DFT results

diamond cubic elemental silicon, Ag_{Si}, charge 0, spin 1/2, about Cs symmetry / HSE06 hybrid DFT (remark: not the lowest state that a search found; not HSE06's ground state; may be spin-contaminated; sensitive to the k-mesh) / total net spin on silver atoms 0.15 electrons / total net spin on silicon atoms 0.84 electrons
α-quartz SiO2 (P3221), interstitial Ag, charge 0, spin 1/2, about C2 symmetry / r2SCAN on HSE06 geometries (remark: this charge is never the stable one) / total net spin on silver atoms 0.34 electrons / total net spin on oxygen atoms 0.47 electrons / total net spin on silicon atoms 0.18 electrons